{"compound": "AcRu2P2", "space_group": "I4/mmm", "system": "interstitial He", "method": "r2SCAN", "remark": "in a cell of 15 atoms", "binding energy of an extra helium atom to the host lattice [eV]": -1.69, "change in cell volume induced by one extra helium atom [Å^3]": 7.0}
{"compound": "monoclinic Ta4Zr3Sc2Y2C8", "space_group": "C2/m, monoclinic", "system": "interstitial He", "method": "r2SCAN", "binding energy of an extra helium atom to the host lattice [eV]": -0.70, "change in cell volume induced by one extra helium atom [Å^3]": 3.5, "change in total magnetic moment of the cell on adding one He atom [μ_B]": 0.00}
{"compound": "Ni8IrAl8Si2", "space_group": "R-3m", "system": "interstitial He", "method": "r2SCAN", "binding energy of an extra helium atom to the host lattice [eV]": -1.60, "change in cell volume induced by one extra helium atom [Å^3]": 3.8, "change in total magnetic moment of the cell on adding one He atom [μ_B]": 0.00}
{"compound": "orthorhombic Ir2Y2CaGeSi2", "space_group": "Cmcm, orthorhombic", "system": "interstitial He", "method": "r2SCAN", "binding energy of an extra helium atom to the host lattice [eV]": -1.04, "change in cell volume induced by one extra helium atom [Å^3]": 2.7, "change in total magnetic moment of the cell on adding one He atom [μ_B]": 0.00}
{"compound": "trigonal HfLaSbO6", "space_group": "P312, trigonal", "system": "interstitial He", "method": "r2SCAN", "binding energy of an extra helium atom to the host lattice [eV]": -0.67, "change in cell volume induced by one extra helium atom [Å^3]": 3.2, "change in total magnetic moment of the cell on adding one He atom [μ_B]": 0.00}
{"compound": "orthorhombic EuLaN3", "space_group": "Cmcm, orthorhombic", "system": "interstitial He", "method": "r2SCAN", "binding energy of an extra helium atom to the host lattice [eV]": -1.54, "change in cell volume induced by one extra helium atom [Å^3]": 7.1, "change in total magnetic moment of the cell on adding one He atom [μ_B]": -0.03}
{"compound": "tetragonal Pt4Pd4KSi8", "space_group": "P4, tetragonal", "system": "interstitial He", "method": "r2SCAN", "binding energy of an extra helium atom to the host lattice [eV]": -0.17, "change in cell volume induced by one extra helium atom [Å^3]": 1.3, "change in total magnetic moment of the cell on adding one He atom [μ_B]": 0.00}
{"compound": "ScZrRuCu", "space_group": "P4/nmm", "system": "interstitial He", "method": "r2SCAN", "remark": "in a cell of 16 atoms", "binding energy of an extra helium atom to the host lattice [eV]": -2.88, "change in cell volume induced by one extra helium atom [Å^3]": 8.1}
{"compound": "tetragonal NiZrAsP", "space_group": "P4/nmm, tetragonal", "system": "interstitial He", "method": "r2SCAN", "remark": "in a cell of 16 atoms", "binding energy of an extra helium atom to the host lattice [eV]": -2.38, "change in cell volume induced by one extra helium atom [Å^3]": 7.4}
{"compound": "orthorhombic Zr3As2", "space_group": "Pnma, orthorhombic", "system": "interstitial He", "method": "r2SCAN", "binding energy of an extra helium atom to the host lattice [eV]": -2.06, "change in cell volume induced by one extra helium atom [Å^3]": 4.2, "change in total magnetic moment of the cell on adding one He atom [μ_B]": 0.00}
{"compound": "rhombohedral Zr7LaKO16", "space_group": "R3, rhombohedral", "system": "interstitial He", "method": "r2SCAN", "remark": "in a cell of 25 atoms", "binding energy of an extra helium atom to the host lattice [eV]": -0.85, "change in cell volume induced by one extra helium atom [Å^3]": 2.2}
{"compound": "tetragonal CuLaAsO", "space_group": "P4/nmm, tetragonal", "system": "interstitial He", "method": "r2SCAN", "remark": "in a cell of 16 atoms", "binding energy of an extra helium atom to the host lattice [eV]": -1.37, "change in cell volume induced by one extra helium atom [Å^3]": 8.3}
{"compound": "rhombohedral Ni15Sc6Si7", "space_group": "R-3m, rhombohedral", "system": "interstitial He", "method": "r2SCAN", "binding energy of an extra helium atom to the host lattice [eV]": -1.08, "change in cell volume induced by one extra helium atom [Å^3]": 2.4, "change in total magnetic moment of the cell on adding one He atom [μ_B]": -0.41}
{"compound": "Hf2AlC MAX phase", "space_group": "P63/mmc", "system": "interstitial He", "method": "r2SCAN", "binding energy of an extra helium atom to the host lattice [eV]": -1.81, "change in cell volume induced by one extra helium atom [Å^3]": 4.7, "change in total magnetic moment of the cell on adding one He atom [μ_B]": 0.00}
{"compound": "hexagonal Al7Y2NaC7", "space_group": "P-6m2, hexagonal", "system": "interstitial He", "method": "r2SCAN", "binding energy of an extra helium atom to the host lattice [eV]": -0.85, "change in cell volume induced by one extra helium atom [Å^3]": 4.6, "change in total magnetic moment of the cell on adding one He atom [μ_B]": 0.00}
{"compound": "ZrCuSiAs", "space_group": "P4/nmm", "system": "interstitial He", "method": "r2SCAN", "remark": "in a cell of 16 atoms", "binding energy of an extra helium atom to the host lattice [eV]": -2.56, "change in cell volume induced by one extra helium atom [Å^3]": 12.1}